Simulation summary

| Crystal | System | Functional | Shortest nonbonded distance from Zr of the adsorbed species to S of the substrate surface [Å] | Largest change in d(Zr–Cl) from the free to the adsorbed molecule [Å] |
|---|---|---|---|---|
| ZrCl4 on a suspended single layer of WS2 | coverage 0.72 per nm², intact | r2SCAN+rVV10 | 3.89 | -0.005 |